* densified a-SiO2, one HCl molecule, at one cell's bottleneck, in a ring of 9 Si and 9 O atoms, centred 1.99 Å from the nearest atom of the undisturbed glass, closest contact H to O 1.51 Å: r2SCAN+rVV10 (remark: not checked against measurements; the glass is a bond-switching model; for the intact gas, which may also react with the glass; the top is approximate, as no saddle converged) overall permeation barrier along the optimal minimum-energy path (MEP) through the glass, referenced to the isolated gas species 2.24 eV, E_TS − E_min for diffusion (TS: highest point of the easiest path through the glass, min: lowest-energy site) 2.24 eV, zero-point contribution to the permeation barrier 0.08 eV